DFT results

Q: What does HSE06 give for Al2GeSe (space group I-42d)?
A: The calculated VBM–CBM gap is 1.8 eV.

Q: What does HSE06 give for Li4SrAs2 (space group R-3m)?
A: The calculated VBM–CBM gap is 1.5 eV.

Task: estimate the r2SCAN+U result for Ba5Ti4MoO15 (space group Cmmm).
Answer: calculated VBM–CBM gap 0.0 eV

Q: What does HSE06 give for CaAg2Te2 (space group P-3m1)?
A: The calculated VBM–CBM gap is 1.8 eV.

Task: estimate the HSE06 result for K2Mg3S4 (space group P2/c).
Answer: calculated VBM–CBM gap 4.2 eV

Q: What does HSE06 give for theta-Al2O3?
A: The calculated VBM–CBM gap is 6.6 eV.
When it is measured, the band gap is 7.4 eV (θ).

Task: estimate the r2SCAN result for ScGa3N4 (space group Cm).
Answer: calculated VBM–CBM gap 2.6 eV

Q: What does HSE06 give for Ba3MgSb2O9 (space group P63/mmc)?
A: The calculated VBM–CBM gap is 4.8 eV.

Task: estimate the GW (G0W0 from HSE06) result for Cd4TeSeS2 (space group I-4).
Answer: calculated VBM–CBM gap 2.1 eV

Q: What does HSE06+D3 give for GeSeS (space group P21/c)?
A: The calculated VBM–CBM gap is 2.5 eV.

Task: estimate the DD-RSH-CAM with spin-orbit coupling result for Li5TaO5 (space group C2/m).
Answer: calculated VBM–CBM gap 7.3 eV

Task: estimate the HSE06 result for SrMgH4 (space group Cmc21).
Answer: calculated VBM–CBM gap 3.7 eV

Task: estimate the HSE06 result for RaSrNBr (space group R-3m).
Answer: calculated VBM–CBM gap 2.1 eV

Task: estimate the r2SCAN result for 1T-ZrS2 (space group P-3m1).
Answer: calculated VBM–CBM gap 1.4 eV
In experiments on it, the band gap is 1.68 eV (1T).

Task: estimate the r2SCAN result for V2AlN (space group P63/mmc).
Answer: calculated VBM–CBM gap 0.0 eV

Q: What does HSE06 give for YNb2O5N (space group Pnma)?
A: The calculated VBM–CBM gap is 3.4 eV.